Simulation summary

clean Ru(0001), reaction Ru(EtCp)(dmpd) → C14H19Ru* + H* (by C-H scission; Ru(EtCp)(dmpd) = (2,4-dimethylpentadienyl)(ethylcyclopentadienyl)ruthenium) at a full inhibitor layer of butanal (bound by butanal → C4H7O* + ½ H2; 3.8 per nm²), less one molecule per cell,, 1.57 nm² periodic slab, gas held at 10 Pa
functional: transition-state theory on rev-vdW-DF2//r2SCAN+rVV10
remark: not checked against measurements; with estimated vibrations
Arrhenius activation energy E$_a$ with the adsorbed state as initial state, T = 250 °C: 0.41 eV
log k (base 10, k in s⁻¹) for the surface reaction from the adsorbed state at 250 °C: 10.1
base-10 logarithm of the reverse rate coefficient in s⁻¹ at 250 °C: 6.1
log10 of the reaction probability per surface collision at 250 °C: -4.1

amorphous In-Ga-Zn oxide (In:Ga:Zn = 1:3:6), O atom (neighbours Zn at 1.94 Å (which has 3 O), Zn at 1.97 Å (4 O), Zn at 2.00 Å (4 O), Zn at 2.12 Å (5 O); 3.02 Å from the defect) at an O vacancy (charge +1; the missing O was bonded to 1 In, 1 Ga and 2 Zn; nearest metals Zn at 1.8 Å, Zn at 1.9 Å, Ga at 2.3 Å, In at 2.5 Å and Zn at 2.8 Å)
functional: HSE06 on r2SCAN geometries
remark: a learned potential made the glass; this form is never the stable one in HSE06
N$_s$↑ − N$_s$↓ in the atom's PAW sphere: 0.006 electrons
p spin population ρ$_p$ inside the atom's PAW sphere: 0.047 electrons

InGaZnO$_4$ (amorphous, low density, 4.75 g/cm³), O atom (bonded to 1 In, 1 Ga and 1 Zn; 3.89 Å from the defect) at an O vacancy holding two H (charge 0; as two H on metals; the missing O was bonded to 1 In and 3 Zn; nearest metals Zn at 1.9 Å, In at 2.0 Å, Zn at 2.1 Å, Zn at 2.9 Å and Zn at 3.1 Å)
functional: DFT-r2SCAN
remark: such values missed their lab check; a learned potential made the glass
C_Q(¹⁷O): 4.10 MHz
asymmetry η$_Q$ of the quadrupole coupling tensor: 0.30

the reaction MoO2I2(g) + 2/9 (CH3)3CNH2(g) → Mo(s) + 8/9 CO2(g) + 1/9 N2(g) + 2/9 H2O(g) + 2 HI(g)
functional: ωB97M(2) with measured sublimation enthalpies
remark: the same calculation in ωB97M-V missed its lab check
ΔH$_r$ at 298 K: 1.12 eV

rutile-type TiO$_2$ with 1 substitutional Mg on the Ti sublattice and 1 vacancy on the O sublattice per 8-formula-unit cell, lowest-energy arrangement considered, -2% biaxial epitaxial strain, (001) film, space group Cm, No. 8, ideal rutile axes ordered a ≤ b
functional: PBEsol on r2SCAN+rVV10 geometries
remark: not checked against measurements
average oxygen Born charge along a: -2.81 e
mean O BEC along b: -2.81 e
average dynamical effective charge of oxygen in the c direction: -3.15 e

N on O's site in amorphous In-Ga-Zn oxide (In:Ga:Zn = 2:2:1), at an O site originally bonded to Ga at 1.83 Å, Zn at 1.99 Å, In at 2.18 Å, Fermi level at the conduction band minimum, against ½N2 and ½O2
functional: HSE06 (relaxed in HSE06)
remark: a learned potential made the glass; not checked against measurements, and a related check on crystals missed; one site in one model
ΔE$_f$ (charge +1): 5.70 eV
ΔE$_f$ (charge 0): 4.82 eV
ΔE$_f$ (charge -1): 4.05 eV

unsupported 8-cation-layer (001) slab cleaved from ferroelectric o-ZrO$_2$ (Pca21), polar c axis, 2 O replaced by 2 F apiece on each surface per 27 Å² cell, faces labeled by the as-cut polarization
functional: r2SCAN+rVV10
remark: not checked against measurements; the film left that phase as it relaxed, and what it became depends on the search
Δd_1,2/d$_{bulk}$ (cation layers counted from the positive-polarization face): 11.1 %
Δd_2,3/d$_{bulk}$ (cation layers counted from the positive-polarization face): -7.8 %
Δd_3,4/d$_{bulk}$ (cation layers counted from the positive-polarization face): 11.1 %
Δd_4,5/d$_{bulk}$ (cation layers counted from the positive-polarization face): -8.0 %
Δd_5,6/d$_{bulk}$ (cation layers counted from the positive-polarization face): 11.1 %
Δd_6,7/d$_{bulk}$ (cation layers counted from the positive-polarization face): -7.9 %

CuAl (space group C2/m), (110) surface, outer planes as cut: Cu/Cu/Cu/Al at depths of 0.0/0.4/0.8/1.0 Å, axes: 12.1 × 4.1 × 6.9 Å
functional: optB88-vdW//rev-vdW-DF2
remark: not checked against measurements
surface energy σ (at mid-range chemical potentials): 1.80 J m⁻²